DFT results

According to r²SCAN, Mg2PtZn (Pmmn) has a Pt 5d partial density of states at the Fermi level per eV per Pt atom of 0.21 and a Zn 3d partial density of states at the Fermi level per eV per Zn atom of 0.006.